Formula & Case & Functional & Remark & Result \\
\hline
bare Ta(110) & F atom (bonded to 3 Ta of the surface; one of 3 alike) of reacted ClF3 (split into Cl (on Ta) and 3 × F (on Ta)), coverage 0.81 per nm² & PBEsol ΔSCF on r2SCAN+rVV10 geometries & not checked against measurements; other products may be lower & core-level F 1s binding-energy shift (relative to F bonded to Cl in gaseous ClF3, a mean over 3 such atoms, after adding the adsorbate-free surface's work function) -2.77 eV \\
(111)-oriented TiN with O on every N site of the next growth layer and H attached to one of every three such O atoms & F atom (in C4HF5, which has no bond to the surface; bonded to C; F-C 1.32 Å; one of 4 alike) of reacted hexafluorobutadiene (split into C4HF5 (with H from the slab, with no bond to the surface) and HF (with H from the slab, with no bond to the surface)), adsorbate coverage of 1.08 per nm² & r2SCAN ΔSCF on r2SCAN+rVV10 geometries & not checked against measurements; an idealized termination; other products may be lower & core-level F 1s binding-energy shift (relative to F bonded to C in gaseous C4F6, F-C 1.31 Å, after adding the adsorbate-free surface's work function) -3.64 eV; initial-state part of the F 1s shift (relative to F bonded to C in gaseous C4F6, F-C 1.31 Å, after adding the adsorbate-free surface's work function) -2.26 eV; final-state (screening) part of the F 1s shift (relative to F bonded to C in gaseous C4F6, F-C 1.31 Å, after adding the adsorbate-free surface's work function) -1.38 eV \\
clean C54-TiSi2(001) & F atom (in C4F3; bonded to C; one of 3 alike) of reacted hexafluorobutadiene (split into C4F3 (on Si and Ti) and 3 × F (on Ti)), adsorbate coverage of 0.64 per nm² & RPBE ΔSCF on r2SCAN+rVV10 geometries & not checked against measurements; the thin slab distorts; the surface is metastable, as it has a lower form; other products may be lower & core-level F 1s binding-energy shift (relative to F bonded to C in gaseous C4F6, a mean over 6 such atoms, after adding the adsorbate-free surface's work function) -4.42 eV \\
uncovered (111) face of copper & F atom (in F5Mo; bonded to Mo) of the adsorbed product of the step MoF6 → MoF5* + F*, adsorbate coverage of 1.14 per nm² & r2SCAN ΔSCF on r2SCAN+rVV10 geometries & not checked against measurements; may be in another magnetic state; the product may have lower forms & core-level F 1s binding-energy shift (relative to F bonded to Mo in gaseous MoF6, after adding the adsorbate-free surface's work function) -5.43 eV; initial-state part of the F 1s shift (relative to F bonded to Mo in gaseous MoF6, after adding the adsorbate-free surface's work function) -1.48 eV; final-state (screening) part of the F 1s shift (relative to F bonded to Mo in gaseous MoF6, after adding the adsorbate-free surface's work function) -3.95 eV \\